First-principles data

We ran DFT (PBEsol) on TaNb₂CN₂ (Immm) and found that its volume is 10.8 Å³/atom.